Relaxed structures from a DFT study of interstitial N at the Si core of the basal 90° Shockley partial in SiC (P63mc)

They can include metastable forms and reference structures, such as a clean host or a free molecule. Learned potentials proposed many of the starting structures, and made any amorphous part.

The defect in the dipole's cell (C448NSi448, charge +3), relaxed in r2SCAN:
897
Lattice="19.5527 -20.1928 -1.5565 17.7566 20.1928 1.5522 0 0 12.3107" pbc="T T T"
Si 8.972 -2.386 -0.183
C 8.887 -5.505 -0.064
C 17.588 -17.96 -0.015
Si 19.386 -17.336 -0.009
C 19.46 -15.447 -0.012
Si 15.958 -14.778 -0.016
Si 21.252 -14.823 -0.011
C 15.977 -12.897 -0.015
C 21.286 -12.921 -0.012
Si 14.215 -12.261 -0.016
Si 19.517 -12.286 -0.012
Si 24.855 -12.314 -0.018
C 14.206 -10.396 -0.015
C 19.52 -10.396 -0.01
C 24.865 -10.399 -0.012
Si 12.43 -9.785 -0.019
Si 17.742 -9.763 -0.01
Si 23.081 -9.763 -0.009
Si 28.432 -9.765 -0.015
C 12.41 -7.915 -0.021
C 17.717 -7.873 -0.008
C 23.071 -7.849 -0.004
C 28.437 -7.823 -0.009
Si 8.881 -7.352 -0.038
Si 14.168 -7.279 -0.012
Si 19.484 -7.245 -0.004
Si 24.849 -7.213 -0.005
Si 30.228 -7.203 -0.011
C 14.127 -5.405 -0.005
C 19.431 -5.354 0.001
C 24.819 -5.294 0.002
C 30.245 -5.254 -0.011
Si 10.641 -4.886 -0.018
Si 5.408 -4.813 -0.022
Si 15.869 -4.748 0
Si 21.19 -4.716 0.003
Si 32.076 -4.683 -0.009
Si 26.597 -4.644 0
C 10.651 -3.056 -0.006
C 5.488 -2.928 -0.018
C 15.771 -2.857 0.011
C 21.08 -2.82 0.01
C 32.143 -2.754 -0.01
C 26.534 -2.692 0.017
Si 13.985 -2.253 0.01
Si 3.79 -2.239 0.011
Si 19.256 -2.203 0.012
Si 24.64 -2.148 0.022
Si 30.377 -2.116 -0.021
C 13.786 -0.365 0.036
C 19.057 -0.318 0.022
C 36.007 -0.3 -0.006
N 30.818 -0.186 -0.01
Si 17.238 0.311 0.026
Si 22.553 0.351 0.036
C 4.053 -0.347 0.071
C 24.406 -0.269 0.054
Si 5.935 0.242 0.124
Si 11.99 0.229 0.076
C 28.21 -0.019 1.076
Si 9.406 0.204 1.204
C 8.07 -3.029 1.364
C 8.97 2.096 1.416
C 20.237 -17.979 1.532
C 22.124 -15.466 1.529
C 16.812 -15.428 1.523
Si 23.926 -14.853 1.523
Si 18.595 -14.803 1.526
C 13.33 -12.878 1.521
C 18.626 -12.911 1.526
C 23.955 -12.94 1.523
Si 16.863 -12.275 1.526
Si 22.181 -12.298 1.527
C 11.55 -10.41 1.52
C 16.86 -10.396 1.527
C 22.19 -10.397 1.529
C 27.539 -10.406 1.523
Si 9.773 -9.805 1.516
Si 15.085 -9.77 1.526
Si 20.407 -9.765 1.53
Si 25.759 -9.762 1.528
C 9.763 -7.944 1.507
C 15.061 -7.891 1.526
C 20.387 -7.865 1.534
C 25.757 -7.831 1.534
Si 11.527 -7.322 1.524
Si 16.821 -7.255 1.532
Si 22.16 -7.235 1.536
Si 27.541 -7.195 1.533
C 6.254 -5.458 1.515
C 11.506 -5.464 1.53
C 16.769 -5.371 1.538
C 22.112 -5.337 1.542
C 27.537 -5.247 1.539
Si 8.027 -4.877 1.457
Si 13.238 -4.785 1.533
Si 18.52 -4.729 1.542
Si 23.878 -4.693 1.543
Si 29.352 -4.635 1.533
C 2.885 -2.872 1.541
C 13.165 -2.896 1.548
C 29.375 -2.64 1.53
Si 6.371 -2.359 1.527
Si 11.393 -2.31 1.53
Si 33.122 -2.169 1.538
C 33.375 -0.275 1.518
Si 35.191 0.346 1.534
Si 30.01 0.483 1.486
C 30.115 2.333 1.507
Si 5.188 2.795 1.545
Si 10.755 2.757 1.519
Si 26.727 2.922 1.535
Si 31.899 2.932 1.532
C 5.252 4.697 1.536
C 10.69 4.662 1.534
C 16.071 4.713 1.548
C 21.406 4.74 1.546
C 26.696 4.79 1.531
C 31.937 4.798 1.531
Si 7.06 5.306 1.51
Si 12.471 5.316 1.543
Si 17.839 5.356 1.547
Si 23.155 5.39 1.543
Si 28.438 5.465 1.531
C 7.079 7.23 1.528
C 12.445 7.23 1.543
C 17.8 7.25 1.545
C 23.125 7.267 1.539
C 28.43 7.32 1.533
Si 10.656 7.853 1.54
Si 16.013 7.871 1.545
Si 21.345 7.883 1.542
Si 26.655 7.917 1.533
C 10.657 9.778 1.544
C 16.006 9.768 1.545
C 21.332 9.759 1.541
C 26.645 9.772 1.53
Si 14.229 10.404 1.545
Si 19.559 10.394 1.543
Si 24.868 10.382 1.535
C 24.865 12.247 1.533
C 14.248 12.317 1.548
C 19.571 12.285 1.544
Si 16.041 12.93 1.547
Si 21.348 12.896 1.541
C 16.091 14.828 1.549
C 21.387 14.778 1.542
Si 17.893 15.449 1.549
C 18.41 -2.836 1.55
C 23.774 -2.793 1.553
Si 16.604 -2.217 1.553
Si 21.928 -2.189 1.552
Si 27.485 -2.185 1.554
C 11.155 -0.42 1.597
C 1.343 -0.317 1.551
C 16.395 -0.332 1.572
C 21.716 -0.305 1.557
Si 3.157 0.302 1.568
Si 14.569 0.286 1.592
Si 19.9 0.325 1.555
Si 25.211 0.397 1.601
C 3.356 2.194 1.551
C 14.386 2.179 1.557
C 19.739 2.216 1.552
C 25.013 2.264 1.551
Si 16.155 2.822 1.554
Si 21.478 2.86 1.551
C 17.998 17.348 1.555
Si 16.257 17.997 1.552
C 6.744 -0.524 1.759
C 27.136 -0.118 1.947
C 8.276 -0.527 2.473
Si 8.806 -2.357 2.907
Si 8.881 -7.339 3.042
C 8.876 -5.481 3.019
C 30.782 -0.228 2.985
Si 7.946 2.718 2.974
C 7.957 4.642 3.028
C 17.578 -17.962 3.061
Si 19.377 -17.338 3.067
C 19.456 -15.448 3.065
Si 15.957 -14.777 3.062
Si 21.248 -14.823 3.066
C 15.978 -12.897 3.064
C 21.284 -12.921 3.065
Si 14.213 -12.269 3.063
Si 19.515 -12.287 3.066
Si 24.857 -12.317 3.059
C 14.207 -10.403 3.064
C 19.519 -10.397 3.068
C 24.866 -10.401 3.066
Si 12.432 -9.79 3.059
Si 17.742 -9.765 3.068
Si 23.082 -9.764 3.069
Si 28.432 -9.765 3.064
C 12.416 -7.926 3.057
C 17.717 -7.874 3.071
C 23.071 -7.85 3.074
C 28.437 -7.825 3.07
Si 14.17 -7.281 3.064
Si 19.484 -7.245 3.074
Si 24.849 -7.216 3.076
Si 30.227 -7.202 3.071
C 14.13 -5.406 3.068
C 19.43 -5.355 3.08
C 24.816 -5.296 3.082
C 30.244 -5.256 3.075
Si 5.408 -4.819 3.064
Si 10.615 -4.83 3.05
Si 15.869 -4.746 3.077
Si 21.19 -4.716 3.083
Si 26.597 -4.657 3.085
Si 32.079 -4.688 3.073
C 5.493 -2.942 3.073
C 10.573 -2.936 3.059
C 15.767 -2.853 3.087
C 21.08 -2.82 3.092
C 32.151 -2.782 3.072
C 26.525 -2.704 3.097
Si 3.784 -2.249 3.081
Si 13.975 -2.247 3.092
Si 19.257 -2.203 3.09
Si 24.625 -2.148 3.092
Si 30.382 -2.095 3.078
C 3.97 -0.351 3.111
C 13.699 -0.365 3.147
C 19.063 -0.317 3.092
C 24.358 -0.272 3.099
C 36.006 -0.301 3.08
Si 5.767 0.239 3.148
Si 0.515 0.323 3.096
Si 17.25 0.311 3.099
Si 22.535 0.348 3.091
Si 32.57 0.382 3.052
C 6.071 2.13 3.068
C 11.665 2.121 3.09
C 17.077 2.204 3.09
C 22.378 2.234 3.086
C 32.714 2.264 3.066
C 27.559 2.371 3.132
Si 2.497 2.831 3.093
Si 13.454 2.783 3.095
Si 18.829 2.842 3.087
Si 24.104 2.893 3.088
Si 34.502 2.882 3.074
Si 29.298 3.009 3.075
C 13.38 4.683 3.085
C 18.747 4.727 3.084
C 24.052 4.765 3.078
C 29.313 4.848 3.064
Si 9.762 5.278 3.068
Si 15.158 5.336 3.087
Si 20.503 5.371 3.082
Si 25.797 5.425 3.068
Si 31.083 5.449 3.072
C 9.76 7.211 3.077
C 15.123 7.242 3.084
C 20.467 7.257 3.08
C 25.779 7.29 3.069
Si 7.979 7.859 3.071
Si 13.334 7.862 3.084
Si 18.684 7.878 3.082
Si 23.999 7.897 3.073
Si 29.315 7.926 3.073
C 13.331 9.774 3.084
C 18.673 9.764 3.082
C 23.987 9.761 3.074
Si 11.553 10.42 3.082
Si 16.899 10.399 3.083
Si 22.213 10.387 3.078
C 16.917 12.3 3.084
C 22.217 12.266 3.079
C 11.564 12.356 3.085
Si 18.701 12.916 3.084
Si 23.99 12.868 3.071
Si 13.365 12.955 3.084
C 18.751 14.808 3.086
C 13.402 14.867 3.085
Si 20.539 15.426 3.084
Si 15.223 15.468 3.088
C 15.32 17.37 3.089
Si 18.912 17.979 3.095
Si 11.819 0.221 3.192
Si 27.765 0.573 3.584
Si 8.34 0.213 4.295
C 8.056 -3.008 4.497
Si 29.958 0.53 4.472
C 8.798 2.081 4.505
C 20.231 -17.979 4.605
C 22.122 -15.465 4.603
C 16.808 -15.433 4.601
Si 23.924 -14.852 4.597
Si 18.592 -14.806 4.604
C 13.325 -12.89 4.6
C 18.624 -12.913 4.605
C 23.955 -12.94 4.598
Si 16.861 -12.277 4.604
Si 22.181 -12.299 4.603
C 11.55 -10.411 4.597
C 16.859 -10.397 4.606
C 22.19 -10.397 4.607
C 27.539 -10.41 4.6
Si 9.773 -9.806 4.59
Si 15.084 -9.771 4.603
Si 20.408 -9.764 4.608
Si 25.759 -9.764 4.606
C 9.764 -7.946 4.58
C 15.06 -7.89 4.604
C 20.388 -7.863 4.612
C 25.756 -7.835 4.612
Si 11.526 -7.32 4.587
Si 16.82 -7.255 4.609
Si 22.161 -7.233 4.615
Si 27.539 -7.197 4.613
C 6.255 -5.464 4.596
C 11.505 -5.458 4.583
C 16.767 -5.371 4.615
C 22.116 -5.333 4.621
C 27.527 -5.252 4.623
Si 8.019 -4.868 4.556
Si 13.244 -4.796 4.607
Si 18.518 -4.729 4.619
Si 23.885 -4.688 4.629
Si 29.327 -4.611 4.613
C 2.887 -2.866 4.622
C 13.18 -2.917 4.619
C 18.408 -2.835 4.626
C 23.791 -2.781 4.644
C 29.317 -2.616 4.609
Si 11.412 -2.363 4.63
Si 6.375 -2.3 4.61
Si 16.605 -2.217 4.627
Si 21.93 -2.183 4.634
Si 33.122 -2.172 4.608
C 1.356 -0.318 4.644
C 16.407 -0.331 4.634
C 21.707 -0.299 4.63
C 33.35 -0.277 4.599
Si 14.594 0.288 4.647
Si 19.89 0.327 4.631
Si 35.165 0.343 4.614
C 3.37 2.188 4.635
C 14.401 2.182 4.629
C 19.73 2.217 4.626
C 24.963 2.279 4.642
C 30.138 2.372 4.599
Si 10.686 2.684 4.603
Si 5.208 2.781 4.629
Si 16.163 2.826 4.628
Si 21.467 2.863 4.621
Si 31.9 2.941 4.608
Si 26.66 2.994 4.638
C 10.658 4.621 4.613
C 5.259 4.686 4.616
C 16.076 4.715 4.624
C 21.403 4.744 4.619
C 26.669 4.835 4.624
C 31.941 4.806 4.609
Si 7.068 5.292 4.589
Si 12.455 5.296 4.62
Si 17.842 5.357 4.623
Si 23.146 5.407 4.609
Si 28.433 5.454 4.613
C 7.082 7.222 4.605
C 12.437 7.219 4.62
C 17.802 7.251 4.622
C 23.122 7.278 4.61
C 28.431 7.313 4.612
Si 10.654 7.853 4.616
Si 16.015 7.871 4.622
Si 21.342 7.887 4.617
Si 26.654 7.915 4.607
C 10.657 9.778 4.619
C 16.007 9.768 4.622
C 21.33 9.762 4.618
C 26.644 9.77 4.605
Si 14.23 10.406 4.621
Si 19.558 10.395 4.621
Si 24.868 10.384 4.611
C 14.247 12.319 4.622
C 19.57 12.285 4.622
C 24.866 12.251 4.609
Si 16.041 12.93 4.623
Si 21.346 12.896 4.619
C 16.09 14.828 4.625
C 21.386 14.777 4.621
Si 17.893 15.45 4.626
C 17.999 17.349 4.632
Si 16.256 17.995 4.631
Si 27.366 -2.089 4.681
C 6.593 -0.404 4.689
Si 3.183 0.297 4.669
Si 25.068 0.39 4.669
C 11.025 -0.533 4.841
C 26.811 -0.254 4.884
C 9.483 -0.554 5.516
Si 8.973 -2.386 5.972
C 17.581 -17.963 6.136
Si 19.38 -17.34 6.143
C 19.458 -15.449 6.142
Si 15.949 -14.788 6.138
Si 21.25 -14.824 6.143
C 15.972 -12.903 6.141
C 21.285 -12.923 6.143
Si 14.209 -12.27 6.138
Si 19.516 -12.287 6.143
Si 24.855 -12.316 6.137
C 14.204 -10.402 6.14
C 19.52 -10.397 6.145
C 24.864 -10.402 6.144
Si 12.429 -9.785 6.136
Si 17.742 -9.764 6.144
Si 23.081 -9.764 6.146
Si 28.433 -9.77 6.14
C 12.41 -7.915 6.134
C 17.717 -7.873 6.147
C 28.44 -7.836 6.145
Si 8.881 -7.352 6.117
Si 14.168 -7.279 6.143
Si 30.23 -7.212 6.138
C 8.887 -5.505 6.092
C 14.127 -5.404 6.15
C 30.253 -5.285 6.133
Si 10.642 -4.886 6.137
Si 5.407 -4.814 6.134
Si 32.079 -4.693 6.142
C 10.651 -3.056 6.15
C 5.488 -2.928 6.137
C 32.156 -2.784 6.136
Si 30.38 -2.115 6.129
C 30.659 -0.221 6.075
Si 32.506 0.38 6.117
C 11.692 2.122 6.146
C 32.704 2.259 6.143
Si 7.957 2.722 6.093
C 7.961 4.645 6.127
C 24.032 4.805 6.149
Si 9.762 5.281 6.147
Si 31.072 5.433 6.149
Si 25.776 5.464 6.149
C 25.772 7.317 6.149
Si 7.98 7.858 6.147
Si 29.315 7.926 6.15
C 23.07 -7.851 6.152
Si 19.483 -7.245 6.151
Si 24.849 -7.217 6.154
C 19.429 -5.354 6.157
C 24.819 -5.302 6.164
Si 15.869 -4.747 6.155
Si 21.188 -4.715 6.16
Si 26.604 -4.654 6.183
C 15.772 -2.856 6.166
C 21.072 -2.818 6.167
C 26.549 -2.723 6.232
Si 13.985 -2.252 6.165
Si 3.789 -2.239 6.167
Si 19.251 -2.201 6.167
Si 24.637 -2.139 6.204
C 13.788 -0.365 6.191
C 4.053 -0.347 6.227
C 19.049 -0.315 6.172
C 24.281 -0.256 6.208
C 35.991 -0.301 6.153
Si 11.992 0.23 6.232
Si 0.497 0.324 6.169
Si 17.235 0.312 6.178
Si 22.487 0.356 6.185
C 6.102 2.139 6.185
C 17.072 2.204 6.17
C 22.348 2.244 6.166
C 27.506 2.362 6.19
Si 2.491 2.833 6.167
Si 13.468 2.795 6.159
Si 18.825 2.842 6.167
Si 24.05 2.947 6.152
Si 34.494 2.876 6.151
Si 29.281 2.959 6.154
C 13.386 4.69 6.16
C 18.746 4.728 6.163
C 29.297 4.816 6.152
Si 15.162 5.339 6.161
Si 20.502 5.373 6.16
C 9.761 7.213 6.154
C 15.126 7.243 6.161
C 20.468 7.259 6.158
Si 13.336 7.86 6.158
Si 18.684 7.878 6.16
Si 23.992 7.906 6.151
C 13.333 9.771 6.159
C 18.672 9.765 6.16
C 23.983 9.767 6.151
Si 11.555 10.415 6.158
Si 16.898 10.399 6.161
Si 22.21 10.39 6.156
C 11.568 12.344 6.158
C 16.916 12.3 6.162
C 22.215 12.268 6.157
Si 18.7 12.918 6.161
Si 23.99 12.865 6.15
Si 13.367 12.95 6.162
C 18.749 14.809 6.164
C 13.407 14.857 6.162
Si 20.539 15.429 6.163
Si 15.222 15.467 6.164
C 15.322 17.369 6.165
Si 18.912 17.979 6.176
Si 5.935 0.242 6.28
Si 27.257 0.56 6.436
Si 9.406 0.204 7.36
C 8.07 -3.029 7.519
Si 8.028 -4.877 7.612
C 8.97 2.096 7.571
C 20.234 -17.98 7.685
C 22.123 -15.467 7.684
C 16.812 -15.429 7.676
Si 23.925 -14.853 7.678
Si 18.595 -14.804 7.679
C 13.325 -12.886 7.677
C 18.626 -12.911 7.681
C 23.955 -12.941 7.678
Si 16.863 -12.275 7.678
Si 22.181 -12.299 7.682
C 11.55 -10.408 7.675
C 16.86 -10.396 7.68
C 22.19 -10.398 7.685
C 27.54 -10.41 7.679
Si 9.772 -9.804 7.673
Si 15.085 -9.771 7.678
Si 20.407 -9.765 7.685
Si 25.759 -9.765 7.683
C 9.763 -7.943 7.664
C 15.061 -7.891 7.68
C 20.387 -7.865 7.689
C 25.759 -7.839 7.689
Si 11.527 -7.322 7.679
Si 16.82 -7.255 7.686
Si 22.159 -7.235 7.691
Si 27.545 -7.208 7.688
C 6.254 -5.458 7.67
C 11.506 -5.463 7.685
C 16.768 -5.371 7.693
C 22.109 -5.337 7.698
C 27.554 -5.283 7.694
Si 13.238 -4.785 7.688
Si 18.519 -4.728 7.697
Si 23.876 -4.694 7.7
Si 29.38 -4.672 7.688
C 2.883 -2.872 7.697
C 13.166 -2.895 7.703
C 18.408 -2.833 7.707
C 23.758 -2.794 7.71
C 29.452 -2.767 7.69
Si 6.371 -2.359 7.682
Si 11.393 -2.31 7.685
Si 16.604 -2.216 7.709
Si 21.916 -2.182 7.709
Si 27.654 -2.154 7.702
Si 33.108 -2.174 7.681
C 1.339 -0.317 7.705
C 16.396 -0.33 7.729
C 21.673 -0.297 7.716
C 28.226 -0.29 7.711
C 33.318 -0.276 7.672
Si 3.154 0.302 7.723
Si 14.57 0.286 7.748
Si 19.876 0.328 7.714
Si 35.152 0.343 7.685
Si 29.947 0.406 7.674
Si 25.021 0.566 7.717
C 3.355 2.193 7.706
C 14.387 2.18 7.712
C 19.725 2.219 7.708
C 30.096 2.28 7.682
C 24.902 2.408 7.706
Si 5.187 2.795 7.7
Si 10.756 2.757 7.674
Si 16.156 2.823 7.71
Si 21.459 2.87 7.707
Si 31.876 2.906 7.682
Si 26.638 3.053 7.697
C 5.252 4.696 7.691
C 10.691 4.662 7.689
C 16.073 4.713 7.703
C 21.399 4.748 7.702
C 31.925 4.781 7.688
C 26.663 4.875 7.694
Si 7.06 5.305 7.665
Si 12.472 5.316 7.698
Si 17.841 5.355 7.703
Si 23.142 5.412 7.699
Si 28.433 5.466 7.687
C 7.079 7.229 7.683
C 12.446 7.23 7.698
C 17.802 7.25 7.7
C 23.121 7.283 7.695
C 28.431 7.321 7.689
Si 10.657 7.852 7.695
Si 16.014 7.871 7.7
Si 21.341 7.889 7.697
Si 26.653 7.923 7.689
C 10.659 9.776 7.697
C 16.007 9.768 7.7
C 21.328 9.763 7.696
C 26.645 9.777 7.686
Si 14.229 10.404 7.7
Si 19.557 10.396 7.699
Si 24.865 10.383 7.69
C 24.864 12.248 7.688
C 14.246 12.316 7.702
C 19.57 12.287 7.7
Si 16.039 12.93 7.702
Si 21.346 12.898 7.696
C 16.088 14.828 7.704
C 21.386 14.779 7.698
Si 17.89 15.45 7.704
C 17.995 17.348 7.71
Si 16.25 17.995 7.707
C 11.156 -0.42 7.752
C 6.745 -0.524 7.914
C 8.276 -0.527 8.628
Si 27.244 0.551 8.974
Si 8.806 -2.357 9.062
Si 7.946 2.718 9.129
C 17.582 -17.959 9.215
Si 19.381 -17.336 9.221
C 19.458 -15.446 9.22
Si 15.967 -14.767 9.214
Si 21.25 -14.822 9.22
C 15.982 -12.891 9.218
C 21.284 -12.921 9.22
Si 14.216 -12.266 9.215
Si 19.516 -12.286 9.221
Si 24.857 -12.317 9.215
C 14.208 -10.4 9.216
C 19.519 -10.396 9.223
C 24.866 -10.402 9.222
Si 12.433 -9.789 9.214
Si 17.742 -9.764 9.222
Si 23.082 -9.764 9.224
Si 28.433 -9.769 9.22
C 12.416 -7.925 9.213
C 17.716 -7.873 9.225
C 23.071 -7.851 9.229
C 28.44 -7.834 9.229
Si 8.881 -7.338 9.198
Si 14.17 -7.28 9.218
Si 19.483 -7.245 9.229
Si 24.85 -7.216 9.228
Si 30.231 -7.212 9.233
C 8.876 -5.48 9.175
C 14.13 -5.405 9.223
C 19.429 -5.354 9.235
C 24.821 -5.299 9.232
C 30.254 -5.28 9.244
Si 5.408 -4.819 9.22
Si 10.615 -4.83 9.206
Si 15.869 -4.745 9.232
Si 21.188 -4.715 9.238
Si 26.605 -4.651 9.209
Si 32.081 -4.693 9.229
C 5.493 -2.942 9.228
C 10.573 -2.936 9.215
C 15.768 -2.852 9.244
C 21.075 -2.818 9.249
C 32.161 -2.784 9.235
C 26.555 -2.717 9.182
Si 3.784 -2.249 9.236
Si 13.975 -2.246 9.248
Si 19.254 -2.201 9.248
Si 24.64 -2.138 9.216
Si 30.393 -2.112 9.232
C 24.299 -0.252 9.24
C 35.994 -0.301 9.228
Si 0.509 0.323 9.247
Si 22.496 0.357 9.245
Si 32.537 0.386 9.222
C 6.071 2.13 9.223
C 11.665 2.121 9.246
C 17.076 2.205 9.249
C 22.35 2.245 9.25
C 32.72 2.264 9.218
C 27.513 2.359 9.206
Si 2.495 2.831 9.247
Si 18.827 2.843 9.249
Si 34.504 2.88 9.223
Si 29.289 2.967 9.207
C 7.957 4.642 9.183
C 13.38 4.683 9.24
C 18.747 4.728 9.244
C 24.032 4.805 9.25
C 29.299 4.822 9.223
Si 9.762 5.278 9.223
Si 15.159 5.336 9.242
Si 20.503 5.373 9.243
Si 31.076 5.438 9.226
Si 25.775 5.466 9.236
C 9.761 7.21 9.232
C 15.124 7.241 9.24
C 20.468 7.259 9.239
C 25.771 7.318 9.231
Si 7.98 7.858 9.226
Si 13.335 7.861 9.239
Si 18.684 7.878 9.239
Si 23.991 7.907 9.236
Si 29.315 7.93 9.226
C 13.332 9.772 9.24
C 18.672 9.765 9.238
C 23.982 9.768 9.232
Si 11.553 10.417 9.238
Si 16.898 10.4 9.239
Si 22.209 10.391 9.234
C 11.564 12.35 9.241
C 16.915 12.3 9.24
C 22.215 12.269 9.234
Si 18.699 12.917 9.239
Si 23.989 12.868 9.227
Si 13.364 12.952 9.241
C 18.749 14.809 9.242
C 13.403 14.859 9.242
Si 20.538 15.426 9.24
Si 15.219 15.468 9.243
C 15.314 17.372 9.245
Si 18.909 17.979 9.25
C 3.971 -0.351 9.265
C 13.7 -0.364 9.303
C 19.059 -0.315 9.259
C 30.715 -0.22 9.256
Si 5.768 0.239 9.302
Si 11.82 0.221 9.348
Si 17.248 0.312 9.26
Si 13.455 2.783 9.251
Si 24.052 2.947 9.259
Si 8.34 0.213 10.45
C 26.837 -0.258 10.572
Si 9.773 -9.805 10.748
C 9.764 -7.946 10.736
Si 11.526 -7.319 10.743
C 11.505 -5.457 10.738
Si 8.019 -4.868 10.711
C 8.056 -3.007 10.652
Si 27.366 -2.088 10.739
C 8.798 2.082 10.66
Si 26.662 3 10.749
Si 31.933 2.966 10.75
Si 7.068 5.292 10.745
C 20.234 -17.977 10.761
C 22.123 -15.464 10.759
C 16.814 -15.427 10.756
Si 23.925 -14.851 10.753
Si 18.598 -14.803 10.76
C 13.332 -12.874 10.755
C 18.627 -12.911 10.76
C 23.955 -12.939 10.754
Si 16.864 -12.272 10.759
Si 22.181 -12.298 10.759
C 11.55 -10.409 10.753
C 16.86 -10.394 10.761
C 22.19 -10.397 10.762
C 27.539 -10.409 10.757
Si 15.085 -9.769 10.757
Si 20.408 -9.764 10.763
Si 25.759 -9.762 10.76
C 15.06 -7.889 10.759
C 20.389 -7.863 10.767
C 25.758 -7.832 10.767
Si 16.82 -7.255 10.764
Si 22.162 -7.232 10.768
Si 27.54 -7.193 10.763
C 6.255 -5.464 10.752
C 16.767 -5.371 10.771
C 22.118 -5.332 10.774
C 27.529 -5.243 10.767
Si 13.244 -4.796 10.762
Si 18.518 -4.729 10.775
Si 23.888 -4.686 10.771
Si 29.331 -4.613 10.766
C 2.887 -2.866 10.777
C 13.18 -2.917 10.775
C 18.407 -2.836 10.784
C 23.798 -2.776 10.777
C 29.328 -2.584 10.769
Si 11.412 -2.363 10.785
Si 6.375 -2.3 10.765
Si 16.605 -2.217 10.784
Si 21.936 -2.184 10.784
Si 33.126 -2.171 10.758
C 6.593 -0.404 10.844
C 1.356 -0.317 10.795
C 16.407 -0.331 10.793
C 21.724 -0.299 10.804
C 33.35 -0.275 10.76
Si 3.183 0.298 10.822
Si 14.594 0.288 10.805
Si 19.897 0.328 10.799
Si 35.176 0.347 10.766
Si 25.092 0.395 10.787
Si 30.038 0.571 10.788
C 3.37 2.188 10.789
C 14.401 2.181 10.786
C 19.732 2.217 10.791
C 24.969 2.28 10.772
C 30.187 2.403 10.754
Si 10.686 2.684 10.758
Si 5.208 2.781 10.784
Si 16.163 2.826 10.786
Si 21.469 2.863 10.793
C 10.658 4.621 10.769
C 5.259 4.686 10.772
C 16.076 4.715 10.781
C 21.403 4.744 10.785
C 26.671 4.84 10.761
C 31.955 4.821 10.765
Si 12.455 5.296 10.775
Si 17.842 5.357 10.781
Si 23.146 5.407 10.789
Si 28.434 5.464 10.76
C 7.082 7.222 10.761
C 12.438 7.219 10.776
C 17.802 7.251 10.778
C 23.122 7.279 10.779
C 28.43 7.32 10.763
Si 10.655 7.853 10.772
Si 16.015 7.871 10.778
Si 21.341 7.887 10.778
Si 26.653 7.919 10.77
C 10.659 9.777 10.776
C 16.007 9.769 10.778
C 21.329 9.762 10.774
C 26.644 9.773 10.765
Si 14.23 10.406 10.778
Si 19.557 10.395 10.777
Si 24.868 10.385 10.769
C 14.246 12.319 10.78
C 19.57 12.285 10.777
C 24.866 12.252 10.765
Si 16.04 12.931 10.779
Si 21.346 12.897 10.775
C 16.088 14.83 10.781
C 21.386 14.777 10.776
Si 17.891 15.451 10.782
C 17.996 17.351 10.788
Si 16.251 17.996 10.784
C 11.025 -0.533 10.996
C 9.482 -0.554 11.671
Si 27.944 0.621 11.684
C 27.586 2.366 12.239
Si 7.957 2.722 12.248
Si 0.507 0.326 12.322
Si 32.613 0.394 12.3
C 6.101 2.14 12.34
C 11.692 2.122 12.302
C 17.074 2.203 12.328
C 22.381 2.234 12.329
C 32.716 2.265 12.3
Si 2.494 2.834 12.322
Si 13.467 2.795 12.315
Si 18.827 2.841 12.327
Si 24.106 2.892 12.325
Si 34.512 2.883 12.308
Si 29.318 3.034 12.279
C 7.961 4.645 12.283
C 13.385 4.69 12.315
C 18.746 4.727 12.321
C 24.053 4.765 12.319
C 29.317 4.864 12.301
Si 9.762 5.282 12.303
Si 15.161 5.34 12.317
Si 20.502 5.371 12.321
Si 25.796 5.43 12.315
Si 31.089 5.457 12.303
C 9.761 7.213 12.31
C 15.125 7.243 12.316
C 20.466 7.257 12.316
C 25.778 7.294 12.31
Si 7.98 7.859 12.304
Si 13.335 7.86 12.314
Si 18.684 7.878 12.317
Si 23.999 7.899 12.313
Si 29.316 7.928 12.305
C 13.333 9.771 12.315
C 18.673 9.764 12.316
C 23.987 9.762 12.309
Si 11.555 10.415 12.317
Si 16.899 10.399 12.317
Si 22.212 10.387 12.312
C 11.569 12.345 12.323
C 16.916 12.3 12.318
C 22.217 12.266 12.312
Si 18.7 12.917 12.317
Si 23.99 12.865 12.306
Si 13.367 12.952 12.321
C 18.75 14.809 12.319
C 13.407 14.864 12.325
Si 20.539 15.429 12.318
Si 15.224 15.467 12.322
C 15.322 17.371 12.327
Si 18.913 17.98 12.33
